Computed values

| Crystal | Symmetry | Case | Method | Remark | Result |
|---|---|---|---|---|---|
| low-density amorphous structure of InGaZnO4 at 5.53 grams per cubic centimetre | - | O atom (bonded to 1 In and 2 Ga; 3.84 Å from the defect) at interstitial H (charge -1; as a hydroxyl; nearest metals Zn at 2.3 Å, In at 2.6 Å, Zn at 2.9 Å, In at 2.9 Å and Ga at 2.9 Å) | r2SCAN | such values missed their lab check; a learned potential made the glass; metals trap two of the electrons, and in HSE06 such forms are almost never as stable as charge +1 | ¹⁷O quadrupole coupling C_Q (eQV_zz/h) 6.03 MHz; EFG asymmetry parameter η 0.10 |
| CoAl (cobalt aluminide) | Pm-3m, no. 221 | unsupported Ø 0.46 nm nanowire with [110] axial orientation, made, 6-atom Al3Co3 repeat unit | RPBE on rescaled PBEsol geometries | not checked against measurements; partly reconstructed from the ideal cut | energy per atom relative to the bulk crystal at 0 K 1.458 eV/atom; excess energy per unit nominal surface area at 0 K 2.33 J/m^2 |
| O atom in an interstitial site of the asymmetric 22° (10 -9 -1 7)/(5 -11 6 7) GB in hcp Ru | - | site at rank 26 of 136 in descending stability according to a machine-learned interatomic potential, solute atoms per area 0.84 nm⁻² | PBEsol | not checked against measurements; the solute changed the boundary's structure | segregation energy, E_seg = E(segregated) − E(most stable site in bulk Ru) -2.14 eV |
| gaseous RhCp⁻ | - | quartet, anion of: (cyclopentadienyl)rhodium | ωB97M-V//ωB97X-D3(BJ) | the doublet is spin-contaminated, so the true gap may differ much | E_el(doublet) − E_el(quartet) 0.25 eV |
| Si(111) capped by a monolayer of F, one on each topmost Si | - | etch step (*Si)SiF3 + F2(g) → *SiF + SiF4(g) (F2 breaking the last Si-Si back bond; once the site has reacted with 2 F2), A = 1.15 nm² per surface cell | RPBE//r²SCAN+rVV10 | r2SCAN+rVV10 missed its lab check on barriers; a higher saddle may lie on the way; a lower path may exist; an adsorbed atom starts beneath the surface; other bonds change too; the etchant has already bound at the start; the saddle may be that of another motion | forward barrier measured from an intermediate 1.27 eV; apparent activation barrier relative to the separated reactants 0.54 eV |
| isolated N⁰–Hf⁰ atom pair | - | collision treated classically, repulsive wall only, lowest state found, as a function of relative translational energy | scalar-relativistic CCSD(T) | not checked against measurements; less sure, as one determinant describes the pair poorly | diffusion cross section at 100 eV 2.62 Å²; diffusion cross section at 300 eV 1.63 Å²; diffusion cross section at 1000 eV 0.841 Å²; diffusion cross section at 3000 eV 0.402 Å² |
| rebonded SB-stepped Si(001)-2×1 surface (otherwise bare) | - | reaction CH3* + H* → CH4(g) (recombinative desorption) at the two atoms of the upper terrace's last dimer (Si-CH3 and Ge-H), lateral cell area of 4.73 nm² | RPBE//r²SCAN+rVV10 | r2SCAN+rVV10 missed its lab check on barriers; a structure isn't fully relaxed; its electronic state is in doubt; the steps were kept buckled, though a level form with spins is lower in some methods | reverse reaction barrier relative to the adsorbed product state 1.21 eV |
| 2H-aluminum nitride | - | point defect C_N, total magnetic moment 2 μB for q = +1 and 1 μB for q = 0 | HSE06 | such barriers missed their lab check, and real ones can be far lower | classical barrier for hole capture at charge state 0 (configuration-coordinate diagram) 0.00 eV; non-radiative hole-capture barrier by Marcus theory, starting from charge state 0 0.00 eV |
| solution-phase Si-Si bond oxidation of Si(SiH3)(OH)2-SiH3 (Si cluster model, oxidizer: H2SO5, solvent: water) | - | extra explicit H2O: 3, etchant: 1 M and preassociated, oxidation: single-step | r²SCAN-D4/SMD//B3LYP-D4 | this method missed its lab check | ΔG of the reactant complex vs. separated reactants (25 °C) 13.5 kJ/mol; Gibbs energy of the transition state relative to the separated reactants (2 Si-O bonds form, Si-Si breaks, O-O breaks and H transfer, 25 °C) 61.9 kJ/mol; relative Gibbs energy of the post-reaction complex (25 °C, separated reactants as zero) -527.8 kJ/mol |
| α-cristobalite SiO2(101) with 4.9 single silanols per nm² | - | etch step (*O)3SiF + HBr(g) → (*O)2SiBrF + *OH (HBr breaking the Si-O back bond), 1.63 nm² cell | r²SCAN+rVV10 | charges from the smooth valence density | summed Bader partial charge of the atoms supplied by the gas (transition state) 0.00 e; total QTAIM charge of the gas-derived atoms with the reaction products adsorbed 0.01 e |
| CH3NH* → CH2NH* + H* on the Si-terminated NiSi2(111) surface | - | - | harmonic transition-state theory on r²SCAN+rVV10//rev-vdW-DF2 | the same calculation in rev-vdW-DF2 missed its lab check on barriers | base-10 logarithm of the forward reaction rate constant in s⁻¹ at 200 °C 1.5; base-10 logarithm of the forward reaction rate constant in s⁻¹ at 300 °C 3.3; base-10 logarithm of the forward reaction rate constant in s⁻¹ at 400 °C 4.6; base-10 logarithm of the per-site reverse rate constant in s⁻¹ at 300 °C and unit coverages 9.3 |
| bare monoclinic HfO2(-111) | - | reaction AlMe3 → AlMe2* + Me* (dissociative adsorption), lateral cell size 1.31 nm² | RPBE//r²SCAN+rVV10 | not checked against measurements | pre-reaction adsorption energy (negative = energetically favorable) -0.86 eV; energy change on forming the product from the separated reactants -0.31 eV |
| Si-terminated fluorite CoSi2(210) with a flat, clean surface | - | p(1×1) cell | PBEsol + Boltzmann transport | the same calculation in r2SCAN missed its lab check on pure metals | surface diffuseness 1 − p (0 = fully specular) 0.854; excess resistivity × film thickness per surface, thick-film limit, mean over current directions 14.50 μΩ cm nm; resistivity increase due to surface scattering times film thickness, per surface, for thick films carrying current along [001] 11.07 μΩ cm nm; resistivity increase due to surface scattering times film thickness, per surface, for thick films carrying current along [1-20] 17.87 μΩ cm nm; diffuse scattering fraction 1 - p before relaxation (0 for specular scattering) 0.825; (ρ_film − ρ_0)·t/2 for a thick film with two identical, totally diffuse surfaces 16.98 μΩ cm nm |
| Ta-site Al in amorphous Ta75Si25 | - | site average | r2SCAN | a learned potential made the glass | net atomic charge of Al from Bader analysis 0.96 e; volume enclosed by the zero-flux surfaces around Al 10.0 Å3; on-site magnetic moment of Al 0.0 μB; shortest interatomic distance from Al 2.49 Å |
| elementary step C2H5* → C2H4* + H* at the Al/Ni-terminated (110) surface of NiAl | - | - | rev-vdW-DF2 | this method missed its lab check | activation barrier relative to the adsorbed reactant 0.78 eV |
| amorphous Al2O3 with an amorphous ZrO2 overlayer | - | O atom (bonded to 2 Al at 1.82 to 1.84 Å and 1 Zr at 2.12 Å; 0.6 Å into the amorphous ZrO2 from the interface) in a stack | HSE06 ΔSCF | atoms' shifts narrowly missed their lab check; one small model of the interface | O 1s core-electron binding energy shift (ΔCEBE), with the a-ZrO2 interior average set to zero 0.29 eV |
| monoclinic zirconium dioxide | P2_1/c, no. 14 | point defect Si_Zr, charge -1, spin 1/2, about C1 symmetry, nucleus: O with 3 Zr at 2.08 to 2.18 Å, 2.69 Å from the atom with the most spin | HSE06 | - | ¹⁷O principal hyperfine coupling constant (smallest in magnitude) -21.8 MHz; intermediate-magnitude principal value of the ¹⁷O hyperfine tensor -21.9 MHz; ¹⁷O principal hyperfine coupling constant (largest in magnitude) -32.3 MHz; core correction A_1c to the ¹⁷O Fermi-contact hyperfine coupling 2.20 MHz |
| amorphous Ta2O5 with 4.7 OH per nm² | - | reaction [C2H3O2]H* + Ru(EtCp)2 → [C2H3O2]Ru(EtCp)* + EtCpH (Ru(EtCp)2 = bis(ethylcyclopentadienyl)ruthenium) at a full inhibitor layer of acetic acid (bound by AcOH + OH* → C2H3O2* + H2O; 3.9 per nm²), less one molecule per cell,, 1.27 nm² cell, gas at 10 Pa | transition-state theory on r²SCAN+rVV10 | not checked against measurements; from a constrained structure, not a true saddle; one patch of a glass that a learned potential made; the slab has a lower form; with estimated vibrations | base-10 logarithm of the Arrhenius A factor for reaction from the adsorbed precursor state in s⁻¹ at 250 °C 12.0; log10 of the rate constant from the adsorbed state in s⁻¹ at 250 °C -10.2 |
| one extra H2O molecule (intact or dissociated into two OH groups) in amorphous In-Ga-Zn-O (In:Ga:Zn = 3:2:1) | - | at a site beside a void where it rests at charge 0 as two hydroxyls, with O bonded to Ga at 1.96 Å, In at 2.11 Å, and O bonded to Ga at 2.01 Å, Zn at 2.15 Å, In at 2.28 Å, Fermi level at the conduction band minimum, against water vapour | HSE06 (relaxed in HSE06) | a learned potential made the glass; not checked against measurements, and a related check on crystals missed; without dispersion; one site in one model | charged-state formation energy (q = 0) -1.19 eV |
| Al0.67Sc0.33N, layered hexagonal, buckling suppressed by constraint, Y dopant on 8.33% of cation sites | - | film constrained in plane to the (0001) net of the wurtzite phase, equibiaxial strain 0%, alloy modeled by one Al28Sc16Y4N48 SQS | HSE06 on r²SCAN+rVV10 geometries | not checked against measurements | ΔE vs. wurtzite film 220.0 meV per formula unit |
| Cu substituting for Al at the coincidence interface of Al-terminated θ-CuAl2(001) with two sheets of graphene | - | Γ_antisite = 1/(1.08 nm²), surface cells 3:20, twist θ = 15°, graphene strain ε = 3.5% and -0.4% | r²SCAN+rVV10 | the same calculation in r2SCAN missed its lab check; an idealized interface, with no sites tried inside the graphene | Rice–Wang ΔW_sep per antisite atom (CuAl2 fracture surface, < 0 embrittling) -0.04 eV; antisite-induced change in the work of separation per area, CuAl2 fracture surface -0.01 J/m^2 |
| a-Si3N4 slab terminated by NH2 (4.3 nm⁻²) and NH (4.3 nm⁻²) | - | reaction N-H* + SiH3(NSi2H6) → N-SiH3* + disilazane, slab cell with a surface area of 1.16 nm² | HSE06-D3(BJ)//r²SCAN+rVV10 | not checked against measurements; its edge-sharing tetrahedra may be unusually reactive; one patch of a glass that a learned potential made; the slab has a lower form | reaction energy to the adsorbed products, relative to the separated reactants -0.97 eV; net reaction energy with reactants and products at infinite separation -0.35 eV; byproduct desorption energy, E_des 0.62 eV |
| Pt(CH2)(CH3) on Pt(111) | - | - | rev-vdW-DF2 | this method missed its lab check | ΔE_f (vs. Pt(s), CH4(g), H2(g)) 1.47 eV |
| gaseous Ti(SH)⁺ | - | triplet, cation of: (sulfanyl)titanium | B2GP-PLYP-D3(BJ)//ωB97X-D3(BJ) | the singlet is spin-contaminated, so the true gap is probably about twice this | ΔE(triplet → singlet) excluding zero-point energy 0.49 eV |
| manganese impurity at the Σ5 (210)[001] symmetric tilt boundary in fcc copper | - | Cu-site substitution, solute areal density 3.5 nm⁻² | LDA + Landauer transport | the same calculation in r2SCAN missed its lab check on pure metals' clean boundaries; what a magnetic solute adds depends strongly on the functional; may not be converged | solute contribution to the specific grain boundary resistance 0.151 fΩ m²; area-normalized resistance 0.288 fΩ m²; 1 − T̄ (T̄ = mean electron transmission probability) 25.0 %; G/A (Landauer) 0.8696 ×10¹⁵ S/m² |
| diamond-cubic Ge | Fd-3m | N on Ge's site next to P on Ge's site, at the measured lattice, charge 0, C3v symmetry | PBEsol | - | mean bond length d_N–Ge from the defect N to its 3 nearest Ge atoms (64-atom host supercell, 1×1×1 k-mesh) 1.942 Å; mean bond length d_P–Ge from the defect P to its 3 nearest Ge atoms (64-atom host supercell, 1×1×1 k-mesh) 2.368 Å |
| Co-doped orthorhombic Pbcn HfO2 with 9.38% of cation sites doped and charge-compensating O vacancies on 4.69% of O sites | - | fully relaxed Hf29Co3O61 supercell, one special quasi-random structure | r²SCAN+rVV10 | not checked against measurements | ΔE relative to the polar Pca2_1 phase 124.9 meV per formula unit |
| gas-phase reaction ZnMe(dmae) → ZnMe + dmae | - | dmae: 2-dimethylaminoethoxo | r²SCAN-D4//PBE0-D3(BJ) | not checked against measurements | bond strength as the dissociation enthalpy at T = 298 K 370.5 kJ/mol |
| the aqueous equilibrium [Sn(H2O)5]²⁺ + C3H4N2 ⇌ [Sn(C3H4N2)(H2O)3]²⁺ + 2 H2O | - | ligand, in any protonation state: imidazole | LC-ωPBE-D3(BJ)/SMD//B3LYP-D4 with no outer waters | the same calculation in ωB97M-V/SMD missed its lab check; the method's mean absolute error on like measurements is 8.8 log units | common logarithm of the equilibrium binding constant at 25 °C 7.2 |
| gas-phase reaction Si(NHEt)(OMe)3 → Si(NH2)(OMe)3 + C2H4 | - | - | PBE0-D3(BJ) | not checked against measurements | H_TS − H_reactants at 298 K, single step 290.8 kJ/mol; one-step entropy change on activation at 298 K and 1 bar -9 J/(mol K) |
| gas-phase dissociation SnH3(NHMe) → SnH3 + NHMe | - | - | CCSD(T)//ωB97X-D3(BJ) | not checked against measurements | ΔE_diss(0 K) 2.86 eV |
| gas-phase dissociation GeHMeCl → GeHMe + Cl | - | - | r²SCAN-D4//ωB97X-D3(BJ) | not checked against measurements | ΔE_diss(0 K) 3.33 eV |